{"compound": "tetragonal ordered Hf₀.₅Zr₀.₅O₂", "space_group": "#115", "system": "neutral Hf monovacancy, 24-atom supercell", "method": "DFT (PBEsol)", "M_tot per cell [Bohr magnetons]": 4, "maximum local spin moment [Bohr magnetons]": 0.696}